{"formula": "monoclinic VCaSi2O7", "sg": "C2", "xc": "r2SCAN+U and HSE06", "ω_LO,max [1/cm]": 1123}
{"formula": "cubic Ag3SeO4F", "sg": "P-43m", "case": "p-type carriers", "xc": "r2SCAN + SOC", "remark": "The undoped crystal's own electrons and holes change the coefficient by 10 μV/K or more up to 10¹⁸ per cm³ at 600 K and up to 10²⁰ at 900 K, and the second set's often at heavier doping and lower temperature too. Those values, of which some even have their sign reversed, hang on the gap, and on giving electrons and holes the same relaxation time. r2SCAN usually makes a gap too narrow. HSE06 gives these bands a gap of 1.97 eV", "Seebeck coefficient at 300 K and a carrier concentration of 1e+18 cm⁻³ [μV K⁻¹]": 672, "Seebeck coefficient at 300 K and a carrier concentration of 1e+19 cm⁻³ [μV K⁻¹]": 475, "Seebeck coefficient at 300 K and a carrier concentration of 1e+20 cm⁻³ [μV K⁻¹]": 281, "Seebeck coefficient at 300 K and a carrier concentration of 1e+21 cm⁻³ [μV K⁻¹]": 122}